DFT results

10H-ZnS
functional: r2SCAN meta-GGA
mean linear thermal expansion at 300 K: 7.4 ppm/K
mean linear thermal expansion from 300 to 1000 K: 8.2 ppm/K
fully quasi harmonic thermal expansion at 300 K: 7.6 ppm/K
mean Gruneisen parameter at 300 K: 0.90
experiment: ZnS (zincblende, F-43m): linear thermal expansion coefficient 6.36 10⁻⁶/K (300 K), Grüneisen parameter -0.14 (low-temperature limit, from thermal expansion)

calcio-olivine (Ca$_2$SiO$_4$)
functional: r2SCAN meta-GGA
mean linear thermal expansion at 300 K: 8.0 ppm/K
mean linear thermal expansion from 300 to 1000 K: 9.4 ppm/K
fully quasi harmonic thermal expansion at 300 K: 8.3 ppm/K
mean Gruneisen parameter at 300 K: 1.05
thermal pressure at 300 K: 2.3 MPa/K
zero point swelling: 0.79 % of volume
experiment: Ca2SiO4 (β, P21/c): linear thermal expansion coefficient 14.36 10⁻⁶/K (298 to 1273 K)